Formula, Space group, Case, Theory, Remark, Binding energy of interstitial nitrogen to the vacancy excluding ZPE (positive for attraction) [eV], "N–vacancy binding energy (relative to interstitial N, positive for attraction, with r2SCAN ZPE correction) [eV]"
TaSi2, P6222, "N trapped at a vacancy of Ta, N next to 4 Si", RPBE on rescaled r2SCAN geometries, not checked against measurements, 0.96, 0.98